DFT results

- tetragonal PbTiO3 in P4mm, Au on Pb's site: DD-RSH-CAM distance from the Au atom to its nearest neighbour, O (charge +1) 1.96 Å, displacement of the Au atom from the lattice site (charge +1) 1.34 Å, distance from the Au atom to its nearest neighbour, O (charge -1) 2.62 Å, displacement of the Au atom from the lattice site (charge -1) 0.09 Å